DFT results

Crystal & Case & Functional & Remark & Result \\
\hline
bare (010) β-Ga$_{2}$O$_{3}$ & surface O atom (bonded to Ga, and to C of the adsorbate; 0.2 Å above the adsorbate-free surface's top heavy atom) beside intact adsorbed acetylacetone (enol), coverage = 0.73/nm2 & r2SCAN on r2SCAN+rVV10 geometries & the surface is metastable, as it has a lower form; at best metastable, as a reacted form is lower; a bond of the surface opens & ground-state partial charge on O from Bader analysis -1.21 e; O Bader charge (core-hole state, incl. hole charge) -0.73 e \\
hydroxylated m-HfO$_{2}$($\bar{1}$11) slab with 2.3 singly coordinated and 2.3 bridge-bonded OH groups per nm² of surface & surface O atom (bonded to 2 Hf, and to S of the adsorbate; accepting an H bond from O; 0.5 Å below the adsorbate-free surface's top heavy atom) beside reacted SF4 (split into F3S (on O) and F (on Hf)), coverage = 0.76/nm2 & r2SCAN on r2SCAN+rVV10 geometries & other products may be lower & ground-state partial charge on O from Bader analysis -1.23 e; O Bader charge (core-hole state, incl. hole charge) -0.75 e \\
ZrO$_{2}$($\bar{1}$11) (monoclinic, clean surface) & O atom (bonded to C, and to Zr of the surface) of intact adsorbed EtCOOH, coverage = 0.75/nm2 & r2SCAN on r2SCAN+rVV10 geometries & at best metastable, as a reacted form is lower; a bond of the surface opens & ground-state partial charge on O from Bader analysis -1.28 e; O Bader charge (core-hole state, incl. hole charge) -0.74 e; increase in the adsorbate's Bader electron population with the core hole (an overestimate of the charge transfer) 0.33 \\